Task: estimate the HSE06 + spin-orbit coupling result for electrons in the conduction band of half-Heusler BiRhZr.
Answer: Seebeck coefficient (1e+18 cm⁻³ doping, 300 K) -665 μV/K, Seebeck coefficient (1e+19 cm⁻³ doping, 300 K) -467 μV/K, Seebeck coefficient (1e+20 cm⁻³ doping, 300 K) -270 μV/K and Seebeck coefficient (1e+21 cm⁻³ doping, 300 K) -94 μV/K

Q: What does r²SCAN give for CuAu-ordered In0.5Al0.5As (No. 115)?
A: The ordinary refractive index is 3.129 and the n (E ∥ c) is 3.130.

Q: What does r²SCAN + spin-orbit coupling give for holes in Te2SeO7 (Pmn21)?
A: The Seebeck coefficient (1e+18 cm⁻³ doping, 600 K) is 663 μV/K, the Seebeck coefficient (1e+19 cm⁻³ doping, 600 K) is 465 μV/K, the Seebeck coefficient (1e+20 cm⁻³ doping, 600 K) is 270 μV/K and the Seebeck coefficient (1e+21 cm⁻³ doping, 600 K) is 94 μV/K.

Task: estimate the r²SCAN+U and HSE06 result for Bi2MnGaO6 (P1).
Answer: longitudinal e_max 4.55 C/m², maximum longitudinal piezoelectric coefficient d33* 59.4 pC/N, largest shear piezoelectric strain coefficient 100 pC/N, magnitude of dh 31.8 pC/N, piezoelectric voltage constant g33 maximized over crystal orientation 152 mV m/N and highest electromechanical coupling constant K² (thickness mode) 35.7 %

Task: estimate the HSE result for Mg2BaP2 (No. 164).
Answer: optical permittivity ε_opt 7.10, index of refraction (n) 2.66, optical anisotropy Δn 0.042, sub-bandgap reflectance 0.206 and electronic polarizability 19.9 Å³ per formula unit

Task: estimate the r²SCAN result for antiperovskite manganese nickel nitride (No. 221) (remark: has imaginary modes; without LO-TO splitting).
Answer: ω_max(Γ) 668 1/cm

Task: estimate the r²SCAN result for cobalt sulfoantimonide (No. 61) (at a temperature of 600 K).
Answer: median phonon MFP for thermal transport 50 nm, median speed of heat-carrying phonons 3.1 km/s and τ_median of heat-conducting phonons 15 ps

Task: estimate the r²SCAN + spin-orbit coupling result for electrons in the conduction band of V3NbO10 (No. 115).
Answer: Seebeck coefficient (1e+18 cm⁻³ doping, 300 K) -651 μV/K, Seebeck coefficient (1e+19 cm⁻³ doping, 300 K) -453 μV/K, Seebeck coefficient (1e+20 cm⁻³ doping, 300 K) -255 μV/K and Seebeck coefficient (1e+21 cm⁻³ doping, 300 K) -72 μV/K